Simulation summary

- tetragonal FePdZr2 (space group P4/mmm), moments aligned in the same direction: LDA (remark: doubtful) magnetization M 0.15 μB/atom
- orthorhombic Ni6TaV (space group Pmm2): r²SCAN DOS near E_F (about ±0.2 eV) 0.722 states/eV per atom
- orthorhombic As5Ga3In2 (space group Imm2): WC calculated band gap 0.00 eV; vs experiment: Ga0.6In0.4As (alloy, F-43m): band gap = 0.9 eV (polycrystal, direct, n-type, extrapolated to 0 K, optical absorption)
- RbLiMoO4 (space group P31c): r²SCAN volume per atom 17.9 A^3/atom
- triclinic As2CsO5Rb (space group P1): WC reciprocal of the direction-averaged inverse hole effective mass 3.663 m₀
- rhombohedral Co2RuSc4Zn (space group R-3m): HSEsol calculated band gap 0.00 eV
- Ti3Si4C7 (space group R3m), +1.6% biaxial strain in the (0001) plane: r²SCAN volume per atom 11.8 A^3/atom
- CaPd5AlGa (space group Cmcm): PBEsol DOS near E_F (about ±0.4 eV) 0.342 states/eV per atom